r2SCAN with HSE06 band edges run on ZrSiO4 in I4_1/amd, Pb_Zr, under the most favourable growth conditions for the dopant, Δμ_Pb = -1.69 eV and Δμ_Zr = -9.29 eV relative to the elemental phases (remark: not checked against measurements) finished: formation energy in the 0 charge state with the Fermi level at the valence band maximum = 1.67 eV, formation energy in the -1 charge state with the Fermi level at the valence band maximum = 5.19 eV, formation energy in the -2 charge state with the Fermi level at the valence band maximum = 8.82 eV, formation energy ΔEf with the Fermi level at the center of the bandgap = 1.67 eV
rev-vdW-DF2 run on α-cristobalite SiO2(101) with 4.9 single silanols per nm², band of the torsion of OH bonded to Si (one mode per cell) at the reacting site after the step O-H* + HfCp2Cl2 → O-Hf(C5H5)2Cl* + HCl, 1.6 nm² cell (remark: such values missed their lab check in r2SCAN+rVV10; the product may have lower forms; less sure, as it couples to atoms that were held) finished: harmonic vibrational frequency = 496 cm⁻¹
r2SCAN-D4//ωB97X-D3(BJ) run on gas-phase reaction of Pt(acac)2 with SiHCl3 to form Pt(SiCl3)(acac) and acetylacetone (Hacac), Hacac: acetylacetone (enol), acac: acetylacetonate (remark: not checked against measurements; an atom bridges the metal and another atom in the product) finished: ΔH of reaction at 298 K = 44.0 kJ/mol
PBEsol on rescaled r2SCAN geometries run on Ru in P63/mmc, F-O pair (F off-centre on a vacant Ru site and interstitial O), 96-site supercell (remark: not checked against measurements; may include binding to the vacancy beside F; the interaction reaches far, so further shells and periodic images may matter; only an order of magnitude, with no vibrational entropy) finished: log10 of the equilibrium association constant K = [XY]/([X][Y]) in dilute solution at 100 °C (pair and free-solute concentrations per host atom) = 30.2, log10 of the equilibrium association constant K = [XY]/([X][Y]) in dilute solution at 400 °C (pair and free-solute concentrations per host atom) = 16.6
r²SCAN run on β-Si3N4, C_Si–Ge_Si, spin magnetic moments of 1 and 0 μB in charge states -1 and -2, respectively finished: mass-weighted atomic displacement between the relaxed -1 and -2 charge states = 2.30 amu^½ Å, max. atomic displacement, -1/-2 = 0.40 Å
DD-PBE0 on HSE06 geometries run on w-AlN, Hf_Al–V_Al, charge -1, spin 1/2, about C1 symmetry, nucleus: Al with 4 N at 1.87 to 1.89 Å, 1.89 Å from the atom with the most spin finished: ∫(ρ↑ − ρ↓) dV over the atom's Voronoi cell = 0.003 electrons
PBEsol run on HfO2 (polar orthorhombic Pca2₁) doped with La on 6.25% of the cation sublattice and charge-balanced by vacancies on 1.56% of O sites, (111)-oriented film at +2% epitaxial strain, biaxial, one Hf30La2O63 special quasirandom structure, uniform switching through the t-phase (remark: the same calculation in r2SCAN+rVV10 missed its lab check; the tetragonal structure is distorted; real films switch at far lower fields) finished: intrinsic Ec from the steepest slope of the path (forward) = 20.7 MV/cm, intrinsic coercive field from the maximum slope of the switching path, backward = 6.1 MV/cm
HSE06 ΔSCF on r2SCAN+rVV10 geometries run on fluorinated m-HfO2(-111) slab with 18.3 F atoms per nm² of surface, surface Hf atom (bonded to 3 O and 4 F, and to C of the adsorbate; 2.2 Å below the adsorbate-free surface's top heavy atom) beside intact adsorbed AlMe3, areal coverage of 0.76 per square nanometer (remark: its lab check passed, but had no case like this; the surface is metastable, as it has a lower form; partly dissociated, with a bond stretched by over 18%; its calibration, in a metal, may not carry over; at best metastable, as a reacted form is lower; a bond of the surface opens; less sure, as electrons probably drifted into a level that the hole pulls down; less sure for a transition metal in a compound) finished: Hf 4f7/2 BE (vs. E_vac of the adsorbate-free surface, one-point calibration to experiment) = 24.47 eV
HISS run on 4H-SiC in P6_3mc, F_C–V_C, on two quasi-cubic C lattice sites, total spin moment 1 μB in the +2 charge state and 0 μB in the +1 charge state, a metastable rather than ground state in the +1 charge state (remark: this method missed its lab check) finished: E(2+/1+) - E_VBM = 1.67 eV, E_CBM - E(2+/1+) = 2.01 eV
PBEsol on HSE06 geometries run on alpha-GaN, Li_Ga–Sc_Ga, charge -1, spin 1/2, about C1 symmetry, nucleus: Ga with 4 N at 1.93 to 1.95 Å, 1.94 Å from the atom with the most spin, the lower in isotropic coupling's size of 2 such (remark: the isotropic part lacks core polarization) finished: ⁶⁹Ga isotropic hyperfine coupling = -71.7 MHz, b(⁶⁹Ga) (axial hf term, A∥ = a + 2b) = -1.33 MHz
DD-r2SCAN run on diamond-cubic Ge, P_Ge–V_Ge, spin magnetic moments of 1 and 0 μB in charge states 0 and -1, respectively (remark: the spin is unsure; depends on the cell's size; such values missed their lab check) finished: photon energy of vertical emission on electron capture at charge 0, if radiative = 0.44 eV, vertical absorption energy for exciting an electron from the defect at charge -1 to the conduction band = 0.60 eV, vertical emission energy for radiative capture of a hole by the defect in charge state -1 = 0.10 eV, E_abs for hole photoemission to the valence band from q = 0 (vertical) = 0.26 eV
PBEsol on HSE06+D3(BJ) geometries run on amorphous HfO2 on monolayer WSe2, interstitial H (charge -1; 6.6 Å into the amorphous HfO2 from the interface; nearest its centre are H at 0.0 Å, Hf at 1.9 Å and Hf at 2.0 Å) in a stack (remark: atoms' shifts narrowly missed their lab check; one small model of the interface; includes a wider rearrangement of the stack) finished: initial-state Hf 4f XPS shift produced by the defect at a single atomic site 1.9 Å from its center = -0.70 eV, initial-state Hf 4f XPS shift produced by the defect at a single atomic site 2.0 Å from its center = -0.24 eV, initial-state O 1s XPS shift produced by the defect at a single atomic site 2.1 Å from its center = -0.37 eV, mean initial-state O 1s core-electron binding energy shift (ΔCEBE) induced by the defect on 2 atoms lying 2.3 Å from its centre, the lower in value of 2 classes at that radius = -0.21 eV, initial-state O 1s core-level shift (CLS) in binding energy due to the defect for a single atom at 2.3 Å from its centre (higher in value of 2 inequivalent sites there) = -0.09 eV, mean initial-state O 1s core-electron binding energy shift (ΔCEBE) induced by the defect on 2 atoms lying 2.7 Å from its centre, the lower in value of 2 classes at that radius = -0.07 eV